DFT results

* the gas-phase dissociative electron attachment e⁻ + ZrHCl → ZrH + Cl⁻: r²SCAN-D4//ωB97X-D3(BJ) (remark: not checked against measurements; a ground state's spin is unsure) thermochemical threshold at 0 K 1.59 eV
* reaction cyclo[C(CH2CH3)(Si)CHCHCHCH]* → (EtCp)* + Si* on Si-terminated CoSi2(111): harmonic transition-state theory on optB88-vdW//rev-vdW-DF2 (remark: the same calculation in rev-vdW-DF2 missed its lab check on barriers) lg(k_fwd/s⁻¹) at 200 °C 5.1, lg(k_fwd/s⁻¹) at 300 °C 6.5, lg(k_fwd/s⁻¹) at 400 °C 7.4, lg(k_rev/s⁻¹) at 300 °C, site-normalised, unit coverages 7.6
* amorphous SiO2 with 4.1 OH/nm², reaction Ru(tmm)(CO)3 → Ru(tmm)(CO)2* + CO (Ru(tmm)(CO)3 = tricarbonyl(trimethylenemethane)ruthenium) at a full inhibitor layer of (dimethylamino)trimethylsilane (bound by SiMe3(NMe2) + H* → SiC3H9* + C2H7N; 2.8 per nm²), less one molecule per cell,, 10 Pa gas pressure, 1.45 nm² cell: transition-state theory on r²SCAN+rVV10 (remark: not checked against measurements; one patch of a glass that a learned potential made; the slab has a lower form; with estimated vibrations) log10 of the net rate per site in s⁻¹ at 150 °C, for this reaction in the absence of competing ones -17.3, log10 of the net rate per site in s⁻¹ at 250 °C, for this reaction in the absence of competing ones -14.3, log10 of the net rate per site in s⁻¹ at 350 °C, for this reaction in the absence of competing ones -12.3
* amorphous In-Ga-Zn-O (In:Ga:Zn = 2:1:2), O atom (bonded to 2 In and 2 Zn at 2.02 to 2.14 Å), defect-free, melt-quenched sample 3: LAK on r²SCAN geometries (remark: such values missed their lab check; a learned potential made the glass) C_Q(¹⁷O) -1.41 MHz
* the aqueous reaction H2SO4 + Si(OH)(NHSiH3)3 → SiH3(NH2) + Si(OH)(NHSiH3)2(OS(O)2(OH)), undissociated molecules at 1 mol/L in pure water, no explicit solvent: PBE0-D3(BJ)/SMD//B3LYP-D4 (remark: checked against only a few measurements) free energy of reaction ΔG_r (T = 25 °C) -52.9 kJ mol⁻¹
* free-standing (101) slab of polar orthorhombic (Pca21) ZrO2 with 6 cation layers, polarization along c, 1 F⁻ adsorbed on the positive surface and 1 O replaced by F on the negative surface per 37 Å² cell: r²SCAN+rVV10 (remark: not checked against measurements) cation interlayer distance d_1,2, counted from the positive polar face 1.671 Å, cation interlayer distance d_2,3, counted from the positive polar face 1.852 Å, cation interlayer distance d_3,4, counted from the positive polar face 1.806 Å, cation interlayer distance d_4,5, counted from the positive polar face 1.942 Å, cation interlayer distance d_5,6, counted from the positive polar face 1.645 Å
* slab model of the monoclinic HfO2 (-111) surface (P21/c, free-standing, 5 cation layers), 6 H2O adsorbed on each surface per 44 Å² cell: r²SCAN+rVV10 (remark: not checked against measurements) diagonal component of the surface stress tensor along the 6.69 Å cell edge (tension positive) 0.74 N/m, surface stress ⊥ 6.69 Å cell edge (+ tensile, − compressive) 1.10 N/m, surface shear stress magnitude along the 6.69 Å cell vector 0.21 N/m
* the reaction MoO(OH)Cl2* + H* → MoOCl2* + H2O* on Mo(321): harmonic transition-state theory on optB88-vdW//rev-vdW-DF2 (remark: the same calculation in rev-vdW-DF2 missed its lab check on barriers; only an estimate, as no saddle converged; further bonds break past the saddle) log10 of the site-normalized forward rate constant in s⁻¹ at unit coverages, 200 °C -5.7, log10 of the site-normalized forward rate constant in s⁻¹ at unit coverages, 300 °C -2.2, log10 of the site-normalized forward rate constant in s⁻¹ at unit coverages, 400 °C 0.3, lg(k_rev/s⁻¹) at 300 °C, site-normalised, unit coverages 9.4
* HNMe2 adsorbed on β-Si3N4(0001) with 6.0 F and 6.0 NH per nm², molecularly adsorbed at 0.67 per nm²: rev-vdW-DF2//r²SCAN+rVV10 (remark: not checked against measurements) adsorption energy (negative if bound) -0.50 eV
* a-InGaZnO4, In atom (bonded to 6 O; 2.97 Å from the defect) at interstitial H (charge -1; as a hydroxyl; nearest metals Zn at 2.5 Å, Ga at 2.6 Å, Ga at 2.6 Å, Zn at 2.7 Å and In at 3.0 Å): HSE06 on r²SCAN geometries (remark: such values missed their lab check, which had only other elements; a learned potential made the glass; it may ionize in a larger cell; metals trap two of the electrons, and in HSE06 such forms are almost never as stable as charge +1; includes a lasting rearrangement of the glass) nuclear quadrupole interaction constant C_Q(¹¹⁵In) 196 MHz
* single F-for-Ta substitution 3.7 Å deep in the N-terminated ε-TaN(10-11) slab, F displaced from the lattice site after relaxation: r²SCAN+rVV10 on rescaled rev-vdW-DF2 geometries (remark: the same calculation in rev-vdW-DF2 missed its lab check on pure metals; metastable, as a structure with a displaced host atom lies lower) reaction energy for substituting F for Ta, consuming HF(g) and yielding ½ H2(g) and Ta(s) 3.63 eV
* gaseous Mo(Me-amd), name: (N,N'-dimethylacetamidinato)molybdenum: binary-encounter-Bethe (BEB) theory on Hartree-Fock orbitals with an ωB97M-V threshold (remark: not checked against measurements; Hartree-Fock's electronic state may differ from DFT's) maximum total electron-impact ionization cross section 19.7 Å², E(σ_max) for electron-impact ionization 72 eV